| crystal | space group | system | functional | main component V_zz of the vanadium EFG tensor [10²¹ V/m²] | EFG asymmetry parameter η at V | ⁵¹V NQCC [MHz] | highest ν_NQR(⁵¹V) [MHz] |
|---|---|---|---|---|---|---|---|
| Ta3VRu2 | Cmmm | element: V | DFT-PBE | -4.31 | 0.07 | 5.42 | 1.16 |
| V₂RuIr | I4/mmm | element: V | DFT-PBE | 0.59 | 0.00 | 0.75 | 0.16 |